ordered BTe0.75Se0.25S (P1, #1)
functional: DFT (r2SCAN)
remark: doubtful: it includes the strain energy of another functional's geometry
energy relative to the composition-weighted average of BSeS and BTeS in their P-1 forms: 1.490 meV atom⁻¹